First-principles data

Cu2InAl3 [P-4m2] / DFT (r2SCAN) / Drude plasma energy ħΩ_p: 7.77 eV / RMS Fermi velocity: 12.2 ×10⁵ m/s / product of resistivity and mean free path: 10.3 ×10⁻¹⁶ Ω m² / ħω_p,min: 7.31 eV / maximum plasma frequency: 7.99 eV / ρ × λ (best axis): 9.79 ×10⁻¹⁶ Ω m²
Y3VB7 [Cmcm] / DFT (r2SCAN) / average Bader charge of Y: 1.64 e / average Bader charge of V: 1.16 e / average Bader charge of B: -0.87 e
Ba3Sc2H2O5 [I4/mmm] / hybrid DFT (HSE06) / calculated energy gap: 5.0 eV
La4RuPd2 [C2/m] / DFT (r2SCAN) / real part of the dielectric function at 633 nm: -1.9 / imaginary dielectric function ε2(633 nm): 20
LiIr5Be6 [Immm] / DFT (r2SCAN) / average Bader charge of Li: 0.84 e / average Bader charge of Ir: -2.08 e / average Bader charge of Be: 1.59 e
La2RhPd4Sb3 [P-4m2] / DFT (r2SCAN) / La 5d contribution to N(EF) in states per eV per La atom: 0.63 / La 4f contribution to N(EF) in states per eV per La atom: 0.12 / Rh 4d contribution to N(EF) in states per eV per Rh atom: 1.55 / Pd 4d contribution to N(EF) in states per eV per Pd atom: 0.39 / Sb 5s contribution to N(EF) in states per eV per Sb atom: 0.039 / Sb 5p contribution to N(EF) in states per eV per Sb atom: 0.58
Sc2NiZnC [P4/mmm] / DFT (r2SCAN) / D(EF): 0.57 per eV per atom
Cr2Mn5N2 [C2/m] / DFT (r2SCAN) / average Bader charge of Cr: 0.34 e / average Bader charge of Mn: 0.53 e / average Bader charge of N: -1.65 e